Computed values

With optB88-vdW on rev-vdW-DF2 geometries, we obtain for an ordered monolayer of the carboxylic acid C13H26O2 (R-COOH → RCOO* + ½ H2, R = dodecyl) on clean Cu(111) (molecular coverage 4.55 nm⁻², 1 per periodic cell) (remark: not checked against measurements; noisy by about 0.05 eV) a work function of the uncoated surface of 5.06 eV.